Calculated properties

Q: What does r2SCAN+rVV10 give for the reaction C5H14NSi* → CH2* + C4H12NSi* at a full inhibitor layer of (dimethylamino)trimethylsilane (bound by SiMe3(NMe2) → SiC5H14N* + ½ H2; 1.9 per nm²) on clean Ru(0001) surface (1.57 nm² supercell)?
A: The Si–C separation at the saddle point for the bond that breaks is 2.05 angstrom, the lower bound on ν_imag of the transition state is 136 cm-1 and the zero-point vibrational energy correction to the reaction barrier is -0.03 eV.